Compound, Symmetry, Theory, Result, experiment
beryllium carbide (Be2C), "Fm-3m, No. 225", "a learned potential, quasi-harmonic to first order, on a structure that the potential relaxed and DFT didn't", coefficient of linear thermal expansion parallel to c at 300 K (machine learning force field) 6.9 ppm/K, linear thermal expansion coefficient = 10.4 10⁻⁶/K (298 to 1073 K)
arcanite (K2SO4), -, hybrid DFT (HSE06), calculated minimum direct band gap 7.37 eV, -